Crystal	System	Method	Remark	Solution energy relative to corundum and monoclinic HfO2 [eV per Al]
Pca2_1 HfO2 (111) slab in vacuum (6 cation layers)	bulk polarization along c, 1×2 supercell (90 Å²) containing 2 Al in place of Hf in the central layers and 1 O vacancy, with 2 OH⁻ bound to the positive termination and as many H⁺ to the negative	one-shot HSE06 on r2SCAN+rVV10 orbitals and geometries	not checked against measurements	1.571